We ran r²SCAN on Cr3SnS8 [R-3m] and found that its bulk modulus B0 is 44 GPa. When NaMgSnCl6 [P-31c] is calculated with r²SCAN+rVV10, the hole effective mass mh* in the (001) plane is 11 mₑ. When C₈H₁₂MnN₁₀O₂ [Cc] is calculated with r²SCAN+rVV10, the magnetic moment is 0.00 μB/atom. When the 119Sn Mössbauer spectrum of Sn2TaNbS4 [P-6m2] is calculated with r²SCAN, the tin isomer shift referenced to SnO₂ or CaSnO₃ is 3.08 mm/s, the Sn Mössbauer ΔEQ is -1.24 mm/s, the tin electric field gradient (Vzz) is 15.0 ×10²¹ V/m² and the Sn-site field-gradient asymmetry parameter is 0.00.